Calculated properties

* a-InGaZnO4 with 6.9 surface OH sites per nm², band of the Si-N stretch of NH bonded to C and Si (mixed with the rock of SiH2 bonded to N and O; one mode per cell) at the reacting site before the step O-SiH2(NHtBu)* + H2O → O-SiH2(OH)* + tBuNH2 (earlier: SiH2(NHtBu)2 binds at O-H and loses NHtBu as tBuNH2), slab model with a cell area of 1.2 nm²: r2SCAN+rVV10 (remark: not checked against measurements; one small patch, and a learned potential made the glass) IR intensity per cell with the field normal to the surface 3.8 km/mol
* bare Rh(111), band of the symmetric Rh-Al stretch of Al bonded to two C and three Rh (mixed with the motion of the slab's own bonds; one mode per cell) at the reacting site after the step AlMe3 → AlMe2* + Me*, 1.0 nm² cell: rev-vdW-DF2 (remark: not checked against measurements; the product may have lower forms) IR intensity per cell with the field normal to the surface 3.3 km/mol
* α-cristobalite SiO2(101) with 4.9 single silanols per nm², band of the rock of CH3 bonded to N (mixed with the antisymmetric N-C stretch of CH3 bonded to N; bend of OH bonded to Si; the 2nd highest in wavenumber of 3 such; 10 modes per cell) at the reacting site after the step O-SiMe3* + Sn(NMe2)4 → O-Sn(NMe2)3* + SiMe3(NMe2) (earlier: SiMe3(NMe2) binds at O-H and loses NMe2 as HNMe2), 1.6 nm² cell: r2SCAN+rVV10 (remark: not checked against measurements; the product may have lower forms) IR intensity per cell with the field normal to the surface 120 km/mol
* Ir(111) with no preadsorbed species, band of the Al-Cl stretch of Cl bonded to Al (one mode per cell) at the reacting site after the step AlCl3 → AlCl2* + Cl*, slab model with a cell area of 1.0 nm²: rev-vdW-DF2 (remark: not checked against measurements; the product may have lower forms) IR intensity per cell with the field normal to the surface 52 km/mol
* otherwise H-covered Si(110), band of the umbrella of CH3 bonded to Ge (one mode per cell) at the reacting site before the step CH3* + H* → CH4(g) (at two bonded surface atoms (Ge-CH3 and Ge-H)), 1.3 nm² cell: rev-vdW-DF2 (remark: not checked against measurements) IR intensity per cell with the field normal to the surface 1.3 km/mol
* p(2×2) buckled-dimer reconstruction of clean Ge(100), band of the symmetric C-H stretch of CH3 bonded to C (4 modes per cell) at the reacting site after the step Hf(NEtMe)4 → Hf(NEtMe)3* + NEtMe*, slab model with a cell area of 1.3 nm²: DFT (PBEsol) (remark: not checked against measurements; another conformer than in r2SCAN+rVV10; the product may have lower forms; rough, from few k-points) in-plane IR intensity per cell (x + y) 88 km/mol
* a-Si3N4 with NH2 and NH surface densities of 4.3 and 4.3 nm⁻², band of the antisymmetric N-H stretch of weakly hydrogen-bonded NH2 bonded to Si (one mode per cell) at the reacting site after the step N-H* + SiMe3(NMe2) → N-SiMe3* + HNMe2, slab model with a cell area of 1.2 nm²: rev-vdW-DF2 (remark: not checked against measurements; one small patch, and a learned potential made the glass; the product may have lower forms) IR intensity per cell with the field normal to the surface 0.9 km/mol
* (-111) facet of monoclinic HfO2 hydroxylated to 2.3 terminal and 2.3 bridging OH sites per nm², band of the O-H stretch of hydrogen-bonded OH bonded to two Hf (one mode per cell) at the reacting site before the step O-H* + AlMe3 → O-AlMe2* + CH4, slab model with a cell area of 1.3 nm²: rev-vdW-DF2 (remark: not checked against measurements) IR intensity per cell with the field normal to the surface 38 km/mol